formula & system & theory & harmonic frequency calculated in the 64-atom host supercell with one k-point [cm⁻¹] \\
\hline
diamond cubic Si & substitutional Ge neighboring an interstitial O atom (Ge$_\text{Si}$–O$_\text{i}$), charge 0, C1 but nearly Cs symmetry, local vibrational mode: the 2nd highest of 2, mostly of atoms other than the defect's O & HSE06 at r2SCAN's lattice & 635 \\